Computed values

## Ta<sub>2</sub>Br (C2/m, monoclinic)
DFT-r2SCAN results
mean distance from the Br site to its 12 nearest neighbours: 3.075 Å